{"formula": "rhombohedral strontium tin oxide", "sg": "R-3c", "lab value": "SrSnO3 (orthorhombic, Pnma): density 6.56 g/cm³ (powder, X-ray density)", "xc": "GGA-PBEsol", "density [g/cm³]": 6.380, "mean distance to the nearest neighbour [Å]": 2.145, "lattice constant a [Å]": 5.754, "lattice constant c [Å]": 13.85, "mean distance from the Sn site to its 6 nearest neighbours [Å]": 2.060}
{"formula": "trigonal NbSi2C3", "sg": "P3m1", "xc": "r²SCAN", "density [g/cm³]": 4.397, "mean distance to the nearest neighbour [Å]": 1.931, "lattice constant a [Å]": 3.161, "lattice constant c [Å]": 8.078, "mean distance from the Nb site to its 4 nearest neighbours [Å]": 2.078}
{"formula": "trigonal Zn2YGe2", "sg": "P-3m1", "xc": "r²SCAN", "density [g/cm³]": 6.023, "mean distance to the nearest neighbour [Å]": 2.592, "lattice constant a [Å]": 4.155, "lattice constant c [Å]": 6.728, "mean distance from the Zn site to its 4 nearest neighbours [Å]": 2.524}
{"formula": "orthorhombic Ni5Ti", "sg": "Cmmm", "xc": "r²SCAN", "density [g/cm³]": 8.534, "mean distance to the nearest neighbour [Å]": 2.472, "lattice constant a [Å]": 3.528, "lattice constant b [Å]": 10.57, "lattice constant c [Å]": 3.562, "mean distance from the Ni site to its 12 nearest neighbours [Å]": 2.500}